formula; symmetry; case; theory; remark; relative reduction in κph (300 K) [%]; additional thermal resistivity at 300 K [m K/kW]
3C-carborundum; F-43m; point defect Cu_C, defect charge +2, spin moment 1 μB, 1×10²⁰ defects per cm³, phonon-electron scattering not included; r2SCAN + T-matrix and Boltzmann transport; "this method missed its lab check on dopants that give free carriers; the defect's scattering is probably a little low; leaves out scattering by the defect's spin or reorientation; may not be converged in the phonon mesh; rough, as its electronic state depends on the k-points"; 72; 5.1